A neutral In-on-Sc antisite (site 3 of 3) in ScInN2 [Pmm2] (24-atom cell, from the pure elements) was studied in MACE-MPA-0 (machine-learned potential), where its formation enthalpy equals 4.48 eV.
Neutral antisite tungsten on the titanium sublattice (site 2 of 2) in WTiN$_2$ [Cm] (24-atom supercell, elemental reference states) was studied in PBE, where its formation enthalpy equals 2.52 eV.